Within PET-OMat-S (machine-learned potential), CdGeAsSb (space group Cc) (biaxially strained by +1% in the (100) plane) is found to have an energy difference ΔE with respect to the unstrained lattice of 1.768 meV per atom and an average in-plane normal stress (+ tensile, − compressive) of 0.919 GPa.